Computed values

Compound  Space group  Theory  min. optical phonon freq. at Γ (imag. as negative) [1/cm]
BaLa2Ir  R-3m  PET-OMat-S (machine-learned potential)  24.08